Computed values

1. interstitial O near the interface of monoclinic HfO2(001) on amorphous SiO2, 2.1 Å into the monoclinic HfO2 from interface 1, bonded to 1 O at charge +2, bonded to 1 Hf + 2 Si at charge -2: HISS (remark: one site in one model; includes a wider rearrangement of the stack; the defect moves or rebonds away from this site; not converged with the cell's size; its depth differs with its charge; the same calculation in HSE06 missed its lab check) (+2/0) charge transition level above the VBM of monoclinic HfO2 2.33 eV